We ran r2SCAN+DMFT at 600 K on SrNi4O8 in R-3m and found that its magnetic-ion contribution to the states at the poorer edge of that gap is 0.00 %.
When Al3CNb3 in Fd-3m is calculated with DFT (r2SCAN), the net spin moment is 0.0 Bohr magnetons per atom.
When La4MgMo2O12 in R-3 is calculated with r2SCAN+U, the net spin moment is 0.0 Bohr magnetons per atom.
We ran DFT (r2SCAN) on Li3V2Sb4 in P63/mmc and found that its largest atom-resolved magnetic moment is 1.81 μ_B, its saturation magnetization is 0.00 T, its absolute DOS spin polarization at E_F is 0.00 % and its min(E_non-FM) − E_FM is -70 meV per magnetic atom.
We ran the RPA on formation and cohesion (on r2SCAN's orbitals) on Al5Ni2Zr in I4/mmm and found that its RPA atomization energy per atom is 4.41 eV atom⁻¹.
We ran r2SCAN+DMFT at 600 K with a fixed double counting on CuFe3Pd4 in P4/mmm (double counting: fixed, kelvin: 600) and found that its minimum of the magnetic-ion character at the VBM and at the CBM (DMFT, 0 if gapless or if the gap is set by a wide band) is 0.00 %.
When Mg2HgTe3 in Cc is calculated with r2SCAN+rVV10, the net spin moment is 0.0 Bohr magnetons per atom.
We ran DFT (r2SCAN) on CuTe2Y in P2/m and found that its modulus of elasticity in shear is 22 GPa and its E is 57 GPa.
We ran DFT (r2SCAN) on Al3NiY10(21-32) surface in P63/mmc and found that its surface formation energy is 1.2 J m⁻².
When LaNb2O7Rb2(100) surface in Cmcm is calculated with DFT (r2SCAN), the surface formation energy is 0.1 J m⁻².
When AcCaZn2 in Fm-3m is calculated with DFT (r2SCAN), the modulus of elasticity in shear is 24 GPa and the E is 60 GPa.
We ran the RPA on formation and cohesion (on r2SCAN's orbitals) on Al4Ni2ZnZr in I4/mmm (remark: from hcp Zr) and found that its formation energy from exact exchange plus RPA correlation (EXX+RPA) is -0.55 eV atom⁻¹.
We ran DFT (r2SCAN) on Ca2CuGe2 in C2/m and found that its modulus of elasticity in shear is 44 GPa and its E is 107 GPa.
When SrAs2O6 in P-31m is calculated with the RPA on formation and cohesion (on r2SCAN's orbitals) (remark: from grey As), the formation energy from exact exchange plus RPA correlation (EXX+RPA) is -2.06 eV atom⁻¹.
We ran r2SCAN+rVV10 on the (001) surface of KAg4F5 in I4/m and found that its surface formation energy is 0.4 J m⁻².
We ran DFT (r2SCAN) on Bi12O20Sn(211) surface in I23 and found that its surface formation energy is 0.6 J m⁻².